Calculated properties

With PBE+D3(BJ), we obtain for hexagonal WMoSe₂S₂ (P6̄m2) (2 + 2 superlattice) a ΔE_f of -0.77 eV atom⁻¹.
With DFT-PBE, we obtain for orthorhombic Fe₂Co₂PdPtNi₂ (Pmmm) (2 + 2 superlattice) (remark: doubtful: it includes the strain energy of another functional's geometry) a ΔE_f of -0.08 eV atom⁻¹.
With DFT (r2SCAN), we obtain for tetragonal Sc₂TaNbRu₂Fe₂ (P4mm) (1 + 1 superlattice) (remark: doubtful: it includes the strain energy of another functional's geometry) a ΔE_f of -0.31 eV atom⁻¹.
With DFT (LDA), we obtain for rhombohedral PbSnSeTe (R3m) (remark: doubtful: it includes the strain energy of another functional's geometry) a ΔE_f of -0.35 eV atom⁻¹.
With PW91, we obtain for tetragonal WCo₂Al (P4/mmm) (remark: doubtful: it includes the strain energy of another functional's geometry) a ΔE_f of -0.12 eV atom⁻¹.
With DFT-PBE, we obtain for tetragonal HfZrSnSiO₈ (I4̄m2) (1 + 1 superlattice) a ΔE_f of -2.72 eV atom⁻¹.
With PET-OMAD-S+D3(BJ) (machine-learned potential), we obtain for hexagonal WMoS₄ (P6̄m2) a ΔE_f of -1.06 eV atom⁻¹.
Calculations on rhombohedral Hf₃CN (R32) with DFT-PBEsol yield a ΔE_f of -1.19 eV atom⁻¹.
Calculations on WMoSe4 (P-6m2) with r2SCAN+rVV10 yield a ΔE_f of -0.69 eV atom⁻¹.
Calculations on tetragonal Sr₂CuO₂Te (P4/mmm) with MACE-MPA-0 (machine-learned potential) yield a ΔE_f of -1.84 eV atom⁻¹.
With DFT-PBEsol, we obtain for BaNiPdAs2 (P2/m) (2 + 2 superlattice) a ΔE_f of -0.71 eV atom⁻¹.
With MACE-MPA-0 (machine-learned potential), we obtain for cubic TiGe (F4̄3m) a ΔE_f of 0.49 eV atom⁻¹.
Calculations on AlCNi3 (Pm-3m) with MACE-MPA-0 (machine-learned potential) yield a ΔE_f of -0.20 eV atom⁻¹.
Calculations on chalcopyrite CuAlSe2 (I-42d) with DFT (LDA) (remark: doubtful: it includes the strain energy of another functional's geometry) yield a ΔE_f of -0.60 eV atom⁻¹.
Calculations on monoclinic W₄S₄Se₃Te (Pm) with PET-OMAD-S+D3(BJ) (machine-learned potential) yield a ΔE_f of -0.72 eV atom⁻¹.
Calculations on orthorhombic Al₄P₃N (Amm2) with PBE+D3(BJ) (remark: doubtful: it includes the strain energy of another functional's geometry) yield a ΔE_f of -0.62 eV atom⁻¹.
With LAK, we obtain for monoclinic SnPtS₂SeTe (Pm) (1 + 1 superlattice) (remark: doubtful: it includes the strain energy of another functional's geometry) a ΔE_f of -0.35 eV atom⁻¹.
Calculations on PdPtNi2Zn4 (Pmmm) (1 + 1 superlattice) with DFT-PBEsol (remark: doubtful: it includes the strain energy of another functional's geometry) yield a ΔE_f of -0.39 eV atom⁻¹.
With r2SCAN+rVV10, we obtain for monoclinic Pd₂SiGe (P2₁/c) (2 + 2 superlattice) (remark: doubtful: it includes the strain energy of another functional's geometry) a ΔE_f of -0.47 eV atom⁻¹.
With DFT-PBE, we obtain for trigonal CdHgZn₂Se₄ (P3m1) (2 + 2 superlattice) a ΔE_f of -0.53 eV atom⁻¹.
Calculations on rhombohedral CdZnSSe (R3m) with AM05 yield a ΔE_f of -0.59 eV atom⁻¹.
With SevenNet-0 (machine-learned potential), we obtain for trigonal Cd₂MnNiS₄ (P3m1) (2 + 2 superlattice) a ΔE_f of -0.46 eV atom⁻¹.
Calculations on PtPdSi (I-4m2) with DFT-PBEsol yield a ΔE_f of -0.70 eV atom⁻¹.
Calculations on HfSSe (P3m1) with rev-vdW-DF2 yield a ΔE_f of -1.61 eV atom⁻¹.